Computed values

At the DFT-LDA level, InPdSb<sub>4</sub> (space group P4/mmm) (in the unit cell of PdAgSb<sub>4</sub>) shows a calculated E<sub>gap</sub> of 0.00 eV.
According to r2SCAN meta-GGA, Hf<sub>7</sub>Ta (space group I4/mmm) has a calculated E<sub>gap</sub> of 0.00 eV.